PBEsol on HSE06 geometries predicts that the aluminum-oxygen pair (Al_Si–O_i) in beta-silicon nitride (P63/m) (charge 0, spin 1/2, about C1 symmetry, nucleus: N with 2 Si at 1.73 to 1.74 Å and 1 Al at 1.84 Å, 2.33 Å from the atom with the most spin) has an isotropic ¹⁴N hyperfine coupling a of 12.2 MHz, an axial ¹⁴N hyperfine coupling b (A∥ = a + 2b) of 16.2 MHz, a quadrupole coupling eQVzz/h of ¹⁴N of -1.32 MHz and a net spin on the atom (in its Voronoi cell) of 0.322 electrons.

r2SCAN predicts that the F_O substitution in the TiN(001)/amorphous HfO2/TiN(001) sandwich containing 5.2 extra O per nm² (in a-HfO2, 9.5 Å from the outermost atomic plane of the electrode at interface 1, coordinated by 4 Hf, 8.6×10¹³ cm⁻²) (remark: one site in one model; includes a wider rearrangement of the stack; not checked against measurements) has a formation energy at the electrode's Fermi level (against F2 molecules and O2 molecules) of -0.51 eV.

r2SCAN predicts that an In atom (neighbours O at 2.07, 2.10, 2.18, 2.20 and 2.21 Å; nearest metal Zn at 2.98 Å; 4.49 Å from the defect) at an O vacancy (charge +1; the missing O was bonded to 1 In, 1 Ga and 2 Zn; nearest metals Ga at 1.8 Å, Zn at 1.9 Å, In at 2.5 Å, Zn at 2.8 Å and Ga at 3.6 Å) in amorphous InGaZnO4 quenched at 3 K/ps (remark: a learned potential made the glass; it may ionize in a larger cell; this form is never the stable one in HSE06) has a net s spin on the atom (in its PAW sphere) of 0.005 electrons, a net p spin on the atom (in its PAW sphere) of 0.002 electrons and a net d spin on the atom (in its PAW sphere) of 0.001 electrons.

ωB97M-V//ωB97X-D3(BJ) predicts that the gas-phase dissociation Ti(OEt)3⁻ → Ti(OEt)2 + OEt⁻ (remark: not checked against measurements) has a dissociation energy at 0 K of 3.11 eV.

r²SCAN+rVV10//rev-vdW-DF2 gives the loss of one O atom from adsorbed COOH to the Pt(111) surface, leaving COH* and O* (remark: the same calculation in rev-vdW-DF2 missed its lab check) an activation barrier from the adsorbed reactant of 2.23 eV.

r²SCAN-D4//ωB97X-D3(BJ) gives the gas-phase reaction IrF6 + HCl → IrClF5 + HF (remark: the same calculation in ωB97M-V missed its lab check on transition metals' reaction enthalpies; strong spin-orbit coupling is left out) a reaction enthalpy at 298 K of -30.8 kJ/mol.

r2SCAN gives an Al atom inserted into amorphous Ta3N5 (q = +3, average of the lowest-energy sites of the cells) (remark: a learned potential made the glass) a Bader charge of Al of 2.51 e and a net spin moment of 0 μB.

optB86b-vdW predicts that a 5-layer stack of WSe2 in AbA BaB AcA CaC AcA stacking (sites lettered from the bottom, anions in capitals) (remark: not checked against measurements) has a spacing between the facing atomic planes of layers 1 and 2 (from the bottom) of 3.188 Å, a spacing between the facing atomic planes of layers 2 and 3 (from the bottom) of 3.199 Å, a spacing between the facing atomic planes of layers 3 and 4 (from the bottom) of 3.189 Å and a spacing between the facing atomic planes of layers 4 and 5 (from the bottom) of 3.189 Å.

rev-vdW-DF2 predicts that the reaction 3 RhF6(g) + 17/2 SiH4(g) → Rh3Si4(s) + 9/2 SiF4(g) + 17 H2(g) (remark: this method missed its lab check, putting depositions too far uphill) has an electronic reaction energy of -50.70 eV, a reaction free energy with each gas at 1 bar (200 °C) of -55.94 eV, a reaction free energy with each gas at 1 bar (300 °C) of -56.94 eV and a reaction free energy with each gas at 1 bar (400 °C) of -57.97 eV.

HSE06 ΔSCF on r²SCAN+rVV10 geometries gives a C atom (in C5H7O2; bonded to O and 2 C; one of 2 alike) of reacted acetylacetone (enol) (split into C5H7O2 (on Hf) and H (on O)) on hydroxylated monoclinic HfO2(-111), with 2.3 terminal OH and 2.3 bridging OH per nm² (coverage 0.76 per nm²) (remark: its lab check passed, but had no case like this; other products may be lower; less sure, as electrons probably drifted into a level that the hole pulls down) a core-level C 1s binding energy (from the vacuum level of the adsorbate-free surface, calibrated to one measured line) of 292.46 eV.

PBEsol gives Ni occupying a Si site at the coincidence-site-lattice Σ5 (310)[001] symmetric tilt boundary in fluorite NiSi2 (areal concentration: one antisite defect in every 0.92 nm²) (remark: not checked against measurements) a segregation energy from a substitutional site in bulk NiSi2 (negative if bound) (most stable site) of 0.19 eV.

ωB97X-D3(BJ) predicts that gaseous RhMe2⁺ (triplet, cation of: dimethylrhodium) (remark: a ground state's spin is unsure) has a zero-point energy of 1.942 eV.